Crystal  Symmetry  System  Functional  Remark  Result
bare θ-TaN(0001), ending in Ta  -  surface Ta atom (bonded to 3 N, and to O of the adsorbate; level with the adsorbate-free surface's top heavy atom; one of 6 alike) beside reacted RuO4 (split into Ru (on Ta) and 4 × O (on Ta)), at a coverage of 1.12/nm²  r²SCAN on r²SCAN+rVV10 geometries  the surface is metastable, as it has a lower form; other products may be lower  Bader charge of Ta (ground state) 1.23 e; Bader charge of Ta (with the core hole, counting its charge) 0.63 e; range of the initial-state Ta 4f7/2 shifts over the like atoms (highest less lowest) 0.13 eV
Pd2Si  P-62m  Ta migration by the interstitial mechanism  r2SCAN  -  Bader charge of Ta (at the transition state) 1.40 e; magnetic moment of Ta (at the transition state) 0 μB; relaxation volume (at the transition state) 30.5 Å³; shortest Ta-Si distance (at the transition state) 2.48 Å; shortest Ta-Pd distance (at the transition state) 2.51 Å